{"compound": "ordered AlP0.6As0.4", "space_group": "I-4m2, tetragonal", "method": "r²SCAN", "remark": "doubtful: the differences between the cells may be largely numerical noise or rounding", "orientationally averaged electronic relative permittivity εr,∞": 7.671}
{"compound": "ordered Mg0.5Zn0.5O", "space_group": "P3m1, trigonal", "system": "under 10 GPa pressure", "method": "PBEsol+D4", "orientationally averaged electronic relative permittivity εr,∞": 3.793, "long-wavelength index of refraction (isotropic average)": 1.948}
{"compound": "wurtzite CuI", "space_group": "P63mc", "system": "+2% uniaxial strain along [0001]", "method": "GGA-PBE", "remark": "doubtful", "orientationally averaged electronic relative permittivity εr,∞": 6.183, "long-wavelength index of refraction (isotropic average)": 2.486, "measured": "unstrained CuI (F-43m): electronic permittivity = 5.5 (optical dielectric constant), refractive index = 2.346 (at 589 nm, 298 K)"}
{"compound": "NiNa2O2", "space_group": "Immm, orthorhombic", "method": "GGA-PBE", "remark": "doubtful", "orientationally averaged electronic relative permittivity εr,∞": 4.821, "long-wavelength index of refraction (isotropic average)": 2.196}